Within hybrid DFT (HSE06), the point defect In_P in InP (charge +2, spin 1, about C3v symmetry, nucleus: P with 4 In at 2.54 to 2.59 Å, 3.99 Å from the atom with the most spin, mean of 3 alike) (remark: the ground state is unsure; the isotropic part lacks core polarization) is found to have an eigenvalue of A(³¹P) closest to zero of 14.0 MHz, a median-magnitude eigenvalue of A(³¹P) of 15.5 MHz and a largest-magnitude principal value of the ³¹P hyperfine tensor of 39.8 MHz.